DFT results

Ir [#225], randomly distributed substitutional Sn on Ir sites, 2.9 defects per 100 lattice sites, static lattice, directionally averaged
functional: r2SCAN + Kubo-Greenwood on PBEsol geometries
residual electrical resistivity: 12.3 μΩ cm
residual electrical resistivity normalized by defect concentration: 4.3 μΩ cm per % of sites